[r2SCAN+SOC] Al3PAsSb (Cm), +6.75% shear strain between [010] and [001]: calculated bandgap energy = 0.66 eV
[DFT-HSE06] Ti4PAsBiSb (No. 10), biaxially strained by +3% in the (001) plane: calculated bandgap energy = 0.00 eV
[LDA (VWN)] BaAg2S2 (P-3m1): calculated bandgap energy = 0.79 eV
[TM] Hf4O (No. 221): calculated bandgap energy = 0.00 eV